ZnSe (space group F-43m) doped with 6.9×10²⁰ cm⁻³ Sb occupying 3.12% of the Se sublattice, periodic impurity array (q = 0), undoped r2SCAN latt. params., site sym. -43m, w/o SOC by TASK on r2SCAN geometries (remark: not checked against measurements; another form is close in energy, and other methods may prefer it; its carriers are neither clearly free nor bound; the valence band edge is ill-defined) => theoretical mean energy of the majority-spin Sb p level in the gap (above the valence band edge) 0.14 eV, theoretical bottom of the majority-spin Sb p level in the gap (above the valence band edge) -0.06 eV, theoretical top of the majority-spin Sb p level in the gap (above the valence band edge) 0.31 eV, filling of the majority-spin Sb p level in the gap 100 %, share on Sb of the majority-spin Sb p level in the gap 34 %